Simulation summary

HISS run on an O vacancy near the interface of amorphous HfO2 on amorphous In3GaZn2O8, 2.9 Å into the amorphous In3GaZn2O8 from interface 1 (remark: one site in one model; a metastable level in HSE06; the glass itself may hold the carrier; the same calculation in HSE06 missed its lab check) finished: thermodynamic transition level ε(+1/0) relative to the valence band maximum of amorphous In₃GaZn₂O₈ = 2.92 eV
TASK run on O vacancy with 2 added H atoms near the amorphous Al₂O₃/amorphous In₃GaZn₂O₈ interface, 0.4 Å into the amorphous In3GaZn2O8 from interface 1 (remark: one site in one model; the glass itself may hold the carrier; the passivant doesn't stay bonded at the defect; the same calculation in HSE06 missed its lab check) finished: thermodynamic transition level ε(+4/+2) relative to the valence band maximum of amorphous In₃GaZn₂O₈ = 1.18 eV